Computed values

We ran r2SCAN-D4//PBE0-D3(BJ) on the gas-phase reaction SiBr4 + H2O → SiBr3(OH) + HBr and found that its reaction enthalpy at 298 K is -24.2 kJ/mol.

We ran B2GP-PLYP-D3(BJ)//ωB97X-D3(BJ) on the process e⁻ + CH$_2$OH → CH$_2$ + OH⁻ (dissociative attachment, gas phase) (parent molecule: hydroxymethyl radical) (remark: not checked against measurements) and found that its thermochemical threshold energy at 0 K is 2.74 eV.